Computed values

tetragonal Mo5Si3 [I4/mcm] by OFR2 → net moment 0.0 μB/atom
half-Heusler TiCoSn by revPBE+D3 → net moment 0.3 μB/atom; vs experiment: saturation moment per atom = 0.119 μB (C1_b half-Heusler)
K2EuSiSe5 [P2_1/c] by r2SCAN+D4 → net moment 0.8 μB/atom
D022 TaPd3 [I4/mmm] by r2SCAN-L → net moment 0.0 μB/atom
MnAl2O4 spinel by MS2 (remark: in its own antiferromagnetic order) → net moment 0.0 μB/atom
spinel FeV2O4 by revPBE+D3 (remark: D3 may have made this false) → net moment 0.0 μB/atom; vs experiment: saturation moment per atom = 0.151 μB (spinel, 4 K)
L12 FeNi3 [Pm-3m] by OFR2 → net moment 1.2 μB/atom; vs experiment: saturation moment per atom = 1.22 μB (single crystal, 300 K, atomically ordered, volume magnetization)
Cr3B4 [Immm] by r2SCAN+D4 (remark: in its own antiferromagnetic order) → net moment 0.0 μB/atom
GdPd [Cmcm] by GGA-PBEsol (remark: in its own antiferromagnetic order) → net moment 0.0 μB/atom
ZrMo2 Laves phase by HSE06+D3 → net moment 0.0 μB/atom
orthorhombic LuFeO3 [Pnma] by PBE0 (remark: in its own antiferromagnetic order) → net moment 0.0 μB/atom; vs experiment: saturation moment per atom = 0.0108 μB (orthoferrite, in a saturating field, weak ferromagnetic moment of canted antiferromagnet)
UB2 [P6/mmm] by B3LYP (remark: in its own antiferromagnetic order) → net moment 0.0 μB/atom
La4Cu6MnS10 [P-1] by rev-vdW-DF2 → net moment 0.2 μB/atom
La3Si2 [P4/mbm] by PBE0 → net moment 0.0 μB/atom
crednerite CuMnO2 by vdW-DF-cx (remark: in its own antiferromagnetic order) → net moment 0.0 μB/atom
Heusler Pd2TiIn by revPBE+D3 → net moment 0.0 μB/atom